compound  space group  system  theory  remark  result
AlH3  R-3c  at 300 K  DFT (r2SCAN)  -  lattice thermal conductivity along the a axis 87 W/m-K; lattice contribution to the b-axis thermal conductivity 87 W/m-K; c-axis phonon thermal conductivity k_ph 140 W/m-K
Ba2Ag(BO3)2  C2/m  at 600 K  DFT (r2SCAN)  -  lattice thermal conductivity 1.6 W/m-K; isotope-pure lattice thermal conductivity (LTC) 1.6 W/m-K; κ_L at 100 nm grain size 1.4 W/m-K; thermal diffusivity due to phonons 0.61 mm²/s; constant-volume heat capacity 2.55 MJ/(m³ K); anharmonic phonon linewidth as a percentage of phonon frequency (weighted by heat capacity) 6.4
Ba2Cu2GaF12  P-1  at 300 K  DFT (r2SCAN)  -  lattice thermal conductivity along the a axis 1.8 W/m-K; lattice contribution to the b-axis thermal conductivity 1.7 W/m-K; c-axis phonon thermal conductivity k_ph 1.6 W/m-K
kesterite Cu2ZnGeS4  I-4  at 300 K  DFT (r2SCAN)  -  lattice thermal conductivity 8.3 W/m-K; isotope-pure lattice thermal conductivity (LTC) 8.3 W/m-K; κ_L at 100 nm grain size 3.5 W/m-K; thermal diffusivity due to phonons 4.1 mm²/s; constant-volume heat capacity 2.01 MJ/(m³ K); anharmonic phonon linewidth as a percentage of phonon frequency (weighted by heat capacity) 2.9
Ba3(PO4)2  R-3m  at 300 K  DFT (r2SCAN)  -  lattice thermal conductivity along the a axis 1.8 W/m-K; lattice contribution to the b-axis thermal conductivity 1.8 W/m-K; c-axis phonon thermal conductivity k_ph 2.2 W/m-K
BaAl(BO3)F2  P-62c  at 300 K  DFT (r2SCAN)  -  lattice thermal conductivity 3.1 W/m-K; isotope-pure lattice thermal conductivity (LTC) 3.1 W/m-K; κ_L at 100 nm grain size 2.5 W/m-K; thermal diffusivity due to phonons 1.3 mm²/s; constant-volume heat capacity 2.37 MJ/(m³ K); anharmonic phonon linewidth as a percentage of phonon frequency (weighted by heat capacity) 2.1
ZrB12  Fm-3m  at 600 K  DFT (r2SCAN)  metallic, and in good metals electrons carry most of the heat; by r2SCAN, their part is 36 W/(m K) at 300 K; the lattice part leaves out scattering by electrons, so may be too high  lattice thermal conductivity 7.9 W/m-K; isotope-pure lattice thermal conductivity (LTC) 8.3 W/m-K; κ_L at 100 nm grain size 7.1 W/m-K; thermal diffusivity due to phonons 1.8 mm²/s; constant-volume heat capacity 4.31 MJ/(m³ K); anharmonic phonon linewidth as a percentage of phonon frequency (weighted by heat capacity) 4.0
InO(OH)  Pmn21  at 600 K  DFT (r2SCAN)  -  lattice thermal conductivity along the a axis 9.6 W/m-K; lattice contribution to the b-axis thermal conductivity 5.8 W/m-K; c-axis phonon thermal conductivity k_ph 7.2 W/m-K
beta-CeZnPO  -  at 300 K  DFT (r2SCAN)  -  lattice thermal conductivity along the a axis 8.6 W/m-K; lattice contribution to the b-axis thermal conductivity 8.6 W/m-K; c-axis phonon thermal conductivity k_ph 5.4 W/m-K
Gd3ONSe2  C2/m  at 600 K  DFT (r2SCAN)  -  lattice thermal conductivity 1.9 W/m-K; isotope-pure lattice thermal conductivity (LTC) 2.0 W/m-K; κ_L at 100 nm grain size 1.6 W/m-K; thermal diffusivity due to phonons 1.0 mm²/s; constant-volume heat capacity 1.87 MJ/(m³ K); anharmonic phonon linewidth as a percentage of phonon frequency (weighted by heat capacity) 2.9
Ba2YInS5  Cmc21  at 300 K  r2SCAN+rVV10  -  lattice thermal conductivity 2.2 W/m-K; isotope-pure lattice thermal conductivity (LTC) 2.2 W/m-K; κ_L at 100 nm grain size 1.6 W/m-K; thermal diffusivity due to phonons 1.5 mm²/s; constant-volume heat capacity 1.46 MJ/(m³ K); anharmonic phonon linewidth as a percentage of phonon frequency (weighted by heat capacity) 1.7
Ti3Pt4Sb4  I-42m  at 600 K  DFT (r2SCAN)  -  lattice thermal conductivity along the a axis 6.2 W/m-K; lattice contribution to the b-axis thermal conductivity 6.2 W/m-K; c-axis phonon thermal conductivity k_ph 5.9 W/m-K